[rVV10] Li2Bi2O2SSe [P4mm, No. 99]: energy of formation = -1.2 eV/atom
[DFT (PBEsol)] V6IrAl [Pm-3, No. 200]: lowest optical phonon at the zone centre (negative if imaginary) = 146.8 cm⁻¹, electron-phonon coupling constant λ = 0.578, electrons' mean free path at 300 K = 2.548 nm
[DFT (LDA)] K2ZrTaO6 [Fm-3m, No. 225]: volume = 13 Å³/atom
[EAM (force field)] Ta3W2Mo [P2/m]: shear modulus (Hill average) = 99.30 GPa, Young's modulus (Hill average) = 261.6 GPa, Poisson's ratio (Hill average) = 0.317, longitudinal speed of sound in a polycrystal = 4.732 km/s, transverse speed of sound in a polycrystal = 2.448 km/s, elastic Debye temperature = 318.5 K